Calculated properties

Calculations on a two-dimensional crystal of Cl6 Li2 Os1 in R-3 (layer count 2) with TM yield a net moment of 0.22 μB/atom.
Calculations on the (110) surface plane of Fe3 Ni2 Pt1 in P4/mmm (d_slab = 3.6 Å) with DFT (LDA) yield a net moment of 1.83 μB/atom.
With DFT-PBEsol, we obtain for a (101) film of Fe4CoSi (about 11 Å thick (on the ordered crystal's own axes), with Mn for the outermost Fe) a net moment of 1.80 μB/atom.
With HISS, we obtain for a (100) thin film of Fe1 O6 Sb2 (≈9 Å thick, O → Se substitution at the outermost O sites) (remark: doubtful: the run may have ended in a false, metastable or unconverged electronic or spin state) a net moment of 0.39 μB/atom.